Simulation summary

We ran r²SCAN on SnC (R3m) and found that its me* is 0.09 m0.

When Co2AlSn2 (P-3m1) (+2% biaxial strain in the (10-10) plane, other dimensions held) is calculated with r²SCAN, the mean NN distance is 2.552 angstrom, the distance from tin to the closest atom in its first coordination shell is 2.575 angstrom and the d_max from Sn to its first coordination shell is 3.036 angstrom.

When Nb2TiTa2C5 (R3m) (at 2 GPa) is calculated with r²SCAN, the mean atomic volume is 10.9 Å³ per atom.

We ran r²SCAN on SrPtCuGa2 (P4/nmm) (+1.5% biaxial strain in the (001) plane, other dimensions held) and found that its mean NN distance is 2.693 angstrom, its distance from strontium to the closest atom in its first coordination shell is 3.312 angstrom and its d_max from Sr to its first coordination shell is 3.833 angstrom.